interstitial O near the interface of amorphous HfO2 on amorphous In3GaZn2O8 (4.3 Å into the amorphous In3GaZn2O8 from interface 2, bonded to 1 In + 2 O at charge +2, bonded to 3 In + 1 Zn at charge -2) was studied in TASK (remark: one site in one model; one charge is only metastable; the glass itself may hold the carrier; its depth differs with its charge; the same calculation in HSE06 missed its lab check), where its +1/0 CTL referenced to the VBM of amorphous In₃GaZn₂O₈ equals -0.68 eV.